DFT results

According to r2SCAN ΔSCF on r2SCAN+rVV10 geometries, a surface Ir atom (bonded to H and 9 Ir, and to Se of the adsorbate; 0.1 Å above the adsorbate-free surface's top heavy atom) beside reacted H2Se (split into Se (on Ir) and 2 × H (on Ir)) on clean Ir(111) (adsorption density 0.98 nm⁻²) (remark: its lab check passed, but had no case like this; other products may be lower) has an EB(Ir 4f7/2) (EF = 0, calibrated to one experimental line) of 60.55 eV, a XPS chemical shift of Ir 4f7/2 from the substrate component of -0.26 eV, a ΔBE_initial(Ir 4f7/2) vs. substrate peak of -0.33 eV and a final-state relaxation term in BE(Ir 4f7/2) − BE(substrate Ir 4f7/2) of 0.07 eV.